Computed values

amorphous SiO<sub>2</sub> with 4.1 OH/nm², W(CO)6 adsorbed on a full inhibitor layer of (dimethylamino)trimethylsilane (bound by SiMe3(NMe2) + H* → SiC3H9* + C2H7N; 2.8 per nm²), less one molecule per cell,, 1.45 nm² cell, gas at 10 Pa; transition-state theory on r²SCAN+rVV10 (remark: not checked against measurements; one patch of a glass that a learned potential made; the slab has a lower form; with estimated vibrations); log10 of the equilibrium fractional coverage by the intact molecule, ignoring reactions (250 °C): -7.7
clean W(110) surface, HfCl4 adsorbed on a full inhibitor layer of butyl(dimethylamino)dimethylsilane (bound by SiMe2(nBu)(NMe2) → SiC8H20N* + ½ H2; 2.0 per nm²), 1.48 nm² cell, gas at 10 Pa; transition-state theory on rev-vdW-DF2//r²SCAN+rVV10 (remark: not checked against measurements; with estimated vibrations); log10 of the equilibrium fractional coverage by the intact molecule, ignoring reactions (250 °C): -10.0
monoclinic ZrO<sub>2</sub>(-111), hydroxylated (4.5 bridging OH per nm²), MoCl5 adsorbed on a full inhibitor layer of (dimethylamino)trimethylsilane (bound by SiMe3(NMe2) + H* → SiC3H9* + C2H7N; 3.0 per nm²), 1.33 nm² cell, gas at 10 Pa; transition-state theory on optB88-vdW//r²SCAN+rVV10 (remark: not checked against measurements; with estimated vibrations); log10 of the equilibrium fractional coverage by the intact molecule, ignoring reactions (400 °C): -9.4
amorphous Si<sub>3</sub>N<sub>4</sub> surface with 4.3 NH<sub>2</sub> nm⁻² and 4.3 NH nm⁻², MoO2Cl2 adsorbed on a full inhibitor layer of trichloro(propyl)silane (bound by Si(nPr)Cl3 + H* → SiC3H7Cl2* + HCl; 2.6 per nm²), 1.16 nm² cell, gas at 10 Pa; transition-state theory on rev-vdW-DF2//r²SCAN+rVV10 (remark: not checked against measurements; one patch of a glass that a learned potential made; the slab has a lower form; with estimated vibrations); log10 of the equilibrium fractional coverage by the intact molecule, ignoring reactions (400 °C): -10.0
OH-covered wurtzite CoO(0001) (5.7 bridging OH/nm²) as a model for the native oxide on Co, bis(ethylcyclopentadienyl)ruthenium adsorbed, 1.40 nm² cell, gas at 10 Pa; transition-state theory on rev-vdW-DF2//r²SCAN+rVV10 (remark: not checked against measurements; this method nearly closes the oxide's gap); log10 of the equilibrium fractional coverage by the intact molecule, ignoring reactions (250 °C): -6.7
clean Ru(0001) surface, (benzene)(1,3-cyclohexadiene)ruthenium adsorbed on a full inhibitor layer of (dimethylamino)trimethylsilane (bound by SiMe3(NMe2) → SiC5H14N* + ½ H2; 1.9 per nm²), less one molecule per cell,, 1.57 nm² cell, gas at 10 Pa; transition-state theory on optB88-vdW//r²SCAN+rVV10 (remark: not checked against measurements; with estimated vibrations); log10 of the equilibrium fractional coverage by the intact molecule, ignoring reactions (250 °C): 0.0
amorphous Al<sub>2</sub>O<sub>3</sub> with 7.2 OH/nm², MoO2Cl2 adsorbed on a full inhibitor layer of butylphosphonic acid (bound by BuPO3H2 + OH* → PC4H10O3* + H2O; 5.4 per nm²), less one molecule per cell,, 1.11 nm² cell, gas at 10 Pa; transition-state theory on HSE06-D3(BJ)//r²SCAN+rVV10 (remark: not checked against measurements; one patch of a glass that a learned potential made; the reference layer relaxed to a lower form; the slab has a lower form; with estimated vibrations); log10 of the equilibrium fractional coverage by the intact molecule, ignoring reactions (400 °C): -5.8
amorphous HfO2 with 6.7 OH per nm², butylamine adsorbed, 1.19 nm² cell, gas at 10 Pa; transition-state theory on ωB97M-V//r²SCAN+rVV10 (remark: not checked against measurements; one patch of a glass that a learned potential made); log10 of the equilibrium fractional coverage by the intact molecule, ignoring reactions (250 °C): -0.2